Calculated properties

crystal  system  method  remark  molecular adsorption energy (negative if bound) [eV]
a-HfO2 (6.7 OH/nm²) bearing O-Ru(C6H6)(chd·H)* formed by O-H* + Ru(C6H6)(chd) → O-Ru(C6H6)(chd·H)*  H2 adsorbed, simulation cell cross-section 1.19 nm²  optB88-vdW//r²SCAN+rVV10  not checked against measurements; one patch of a glass that a learned potential made  -0.16